At the r²SCAN level, the Ti-Ag compound Ti4Ag3 in I4/mmm shows a mean Bader effective charge QB of Ag of -0.65 e.

At the r2SCAN+U level, Ce(CO3)F in P-62c shows a bulk-to-shear modulus ratio of 2.32, a longitudinal sound velocity of 5.86 km/s, a speed of sound (transverse waves) of 3.06 km/s, an average sound velocity of 3.43 km/s, a Debye temperature of 447 K and a κ_min of 1.3 W m-1 K-1.

According to r²SCAN, SrCoPH in P4/nmm has a cell volume per atom of 15.9 Å³/atom.

According to r²SCAN, Pb3Ga3Ge2SbO14 in P321 has an E_hull of 0.0 meV per atom, a cohesive energy of 4.69 eV per atom, a theoretical density of 6.90 g cm⁻³ and a formation energy with SOC of -1.728 eV per atom.

At the r²SCAN level, the Ca-Al-Sn compound Ca5Al2Sn in I4/mcm shows an electric field gradient Vzz at Al of -2.03 ×10²¹ V/m², a (Vxx − Vyy)/Vzz at the Al site of 0.61, an abs(CQ) for Al of 7.20 MHz, a position of the highest-frequency peak in the aluminum NQR spectrum of 2.03 MHz, an electric field gradient Vzz at Sn of -0.82 ×10²¹ V/m² and a (Vxx − Vyy)/Vzz at the Sn site of 0.00.

According to r²SCAN, the Pr-Ga compound Pr5Ga3 in P4/ncc has a mean Bader effective charge QB of Pr of 1.03 e and a mean Bader effective charge QB of Ga of -1.72 e.

According to r2SCAN+rVV10, HgBrCl in P21/m has a Hg–Cl nearest-neighbor distance of 2.38 Å and a Hg–Br nearest-neighbor distance of 2.49 Å.

According to r²SCAN, T′-phase CuLa2O4 has an electric field gradient Vzz at La of -2.23 ×10²¹ V/m², a (Vxx − Vyy)/Vzz at the La site of 0.00, an abs(CQ) for La of 11.1 MHz, a position of the highest-frequency peak in the lanthanum NQR spectrum of 2.38 MHz, an electric field gradient Vzz at Cu of -3.89 ×10²¹ V/m² and a (Vxx − Vyy)/Vzz at the Cu site of 0.00.

At the r2SCAN+U+rVV10 level, silver chromium chloride (Ag2CrCl6) in P-1 shows an electronic DOS at the Fermi energy of 0.28 per eV per atom.

At the r²SCAN level, Mn2Fe3Ga3 in Pmmm shows a net magnetization of 1.52 T and a spin polarization at EF of -21 %.

According to r²SCAN, HgF2 in Fm-3m has an average atomic basin volume of mercury from Bader analysis of 17.2 Å³ and an average atomic basin volume of fluorine from Bader analysis of 12.7 Å³.

At the r²SCAN level, Ti2V4As3N3 in C2/c shows a ħω_p of 1.94 eV, an rms Fermi velocity ⟨v_F²⟩^(1/2) of 2.04 ×10⁵ m/s, a ρλ of 28.1 ×10⁻¹⁶ Ω m², a ħω_p,min of 1.91 eV, an ωp,max of 1.99 eV and a ρλ along the most favorable axis of 27.2 ×10⁻¹⁶ Ω m².